* excess chlorine atom in a-WN, in one cell, at the most stable site, with nearby atoms W 2.43, W 2.58, N 2.79 Å away: DFT (r2SCAN) (remark: a most stable site has a host atom moved to another place, and a lower one may have been missed; a learned potential made the glass) vibrational frequency ν_min of Cl (lowest of 3 modes, fixed host) 198 cm^-1, vibrational wavenumber of Cl in the frozen host (intermediate of three modes) 232 cm^-1, vibrational frequency ν_max of Cl (highest of 3 modes, fixed host) 312 cm^-1